## SrBi₂S₄ (R3m, No. 160)
DFT (LDA) results
remark: doubtful: it includes the strain energy of another functional's geometry
ΔH_f: -0.85 eV atom⁻¹

## Co₉AgCu₂ (P1̄, No. 2), (001) plane strained biaxially by -1%
DFT (PBEsol) results
magnetization M: 1.24 μB per atom

## ZrNb3FeN5 (Imm2)
WC results
DOS near E_F (about ±0.2 eV): 0.380 states/eV per atom
spin polarisation of the electronic states near the Fermi level: -15.71 %
maximum site-projected spin moment: 2.618 Bohr magnetons

## aluminum nitride, shear strain of +3% between the [11̄00] and [112̄0] directions
HSE06+BSE results
real part of the complex refractive index at 589 nm with excitonic effects: 2.228
lab value: unstrained AlN (wurtzite, P63mc): refractive index 2.15 (300 K, infrared)

## Cd₆TiO₈ (Fm3̄m, No. 225)
WC results
remark: doubtful: it includes the strain energy of another functional's geometry
ΔH_f: -1.54 eV atom⁻¹

## Zr₆CN₄O (C2, No. 5)
DFT (r2SCAN) results
length of lattice vector a: 5.642 Å
b lattice parameter: 9.792 Å
cell length c: 5.650 Å
crystallographic density D_x: 7.120 g/cm³
average nearest-neighbor distance ⟨d_NN⟩: 2.253 Å
angle β between the conventional lattice vectors a and c: 109.4 °

## B₂PAs (R3m, No. 160)
GFN1-xTB (tight binding) results
average volume per atom: 12.5 Å3/atom

## Au₂InGaS₄ (I4̄2m, No. 121)
hybrid DFT (HSE06) results
calculated E_g: 0.49 eV